DFT results

VPd5Zn in P4/mmm by HSE06 → softest optical mode frequency at q = 0 (negative if unstable) 89.17 cm^-1
Ag1 Cl6 Cs2 Rh1 in No. 225 by GGA-PBEsol → softest optical mode frequency at q = 0 (negative if unstable) 53.70 cm^-1
zincblende indium phosphide, +2% biaxial strain in the (110) plane by LDA+SOC → softest optical mode frequency at q = 0 (negative if unstable) 288.8 cm^-1
Mo2 Ta1 W2 in No. 139 by EAM (force field) → softest optical mode frequency at q = 0 (negative if unstable) 106.6 cm^-1
L12 TiCo3 in Pm-3m, -3.6% biaxial strain in the (111) plane by MACE-MPA-0 (machine-learned potential) → softest optical mode frequency at q = 0 (negative if unstable) 159.4 cm^-1
Nb1 O8 P2 Sr1 in No. 12 by HSE06 → softest optical mode frequency at q = 0 (negative if unstable) 40.36 cm^-1
Bi1 P2 Se1 Y4 in No. 10 by r²SCAN → softest optical mode frequency at q = 0 (negative if unstable) 83.81 cm^-1
SrCuNiZn2 in Cmcm, on the lattice of SrNiAuZn2 by GGA-PBEsol → softest optical mode frequency at q = 0 (negative if unstable) 45.58 cm^-1
Cu4 Mg1 Sc1 in No. 216 by GGA-PBEsol → softest optical mode frequency at q = 0 (negative if unstable) 117.1 cm^-1, dimensionless electron–phonon coupling λel-ph 0.262, electronic MFP λe (T = 300 K) 9.512 nm
RbYSSe in R3m by PET-OMAD-S+D3(BJ) (machine-learned potential) → softest optical mode frequency at q = 0 (negative if unstable) 83.24 cm^-1
Au6 In3 Nb2 Ta1 in No. 65 by PET-OMAD-S (machine-learned potential) → softest optical mode frequency at q = 0 (negative if unstable) 53.93 cm^-1
Al3 Mn1 Rh2 in No. 123, +3% biaxial strain in the (110) plane by r²SCAN → softest optical mode frequency at q = 0 (negative if unstable) 99.30 cm^-1